DFT results

Compound	System	Method	Remark	Segregation energy at the most stable site, relative to a substitutional site in bulk WSi2 (negative = favorable segregation) [eV]
S substitution for Si at the (112)[1-10] symmetric tilt GB in C11b-type WSi2	solute coverage of one atom per 0.82 nm²	PBEsol	not checked against measurements; the solute relaxes over 1 Å off that site	-1.92